Computed values

a-SiO2 (4.1 OH/nm²), reaction O-H* + MoO2Br2 → O-MoO2Br* + HBr at a full inhibitor layer of acetic acid (bound by AcOH + OH* → C2H3O2* + H2O; 3.4 per nm²), 1.45 nm² of surface per supercell by r²SCAN+rVV10 (remark: one patch of a glass that a learned potential made; the slab has a lower form) => reacting H–Br bond distance at the saddle point 1.57 Å, reacting Mo–O bond distance at the saddle point 2.10 Å, reacting O–H bond distance at the saddle point 1.43 Å, reacting Mo–Br bond distance at the saddle point 2.96 Å